Computed values

| Compound | Symmetry | Case | Method | net spin magnetization summed over all B sites [electrons] | net spin magnetization summed over all C sites [electrons] | net spin magnetization summed over all N sites [electrons] |
|---|---|---|---|---|---|---|
| BN | F-43m | C on N's site next to a vacancy of B, charge -1, spin 1/2, about Cs symmetry | r2SCAN on HSE06 geometries | -0.02 | 0.00 | 1.02 |